Calculated properties

* interstitial H in amorphous In2O3 (in cells of 150 atoms), 150-atom supercell, sample 3: r2SCAN (remark: a learned potential made the glass; the activation energy is too high, to judge by measurements on In-Ga-Zn oxides) long-range migration barrier from the deepest site (charge +1) 1.23 eV
* interstitial H in amorphous In-Mg oxide (In:Mg = 5:1), 145-atom sample no. 6: DD-PBE0 (remark: a learned potential made the glass; the activation energy is too high, to judge by measurements on In-Ga-Zn oxides) long-range migration barrier from the deepest site (charge +1) 1.53 eV
* interstitial H in amorphous Sn-Zn oxide (Sn:Zn = 1:1), 155-atom sample no. 3: HISS (remark: a learned potential made the glass; the activation energy is too high, to judge by measurements on In-Ga-Zn oxides) long-range migration barrier from the deepest site (charge +1) 1.32 eV
* interstitial H in amorphous In-Si oxide (In:Si = 5:1), 155-atom sample no. 6: HSE06 (remark: a learned potential made the glass; the activation energy is too high, to judge by measurements on In-Ga-Zn oxides) long-range migration barrier from the deepest site (charge +1) 1.69 eV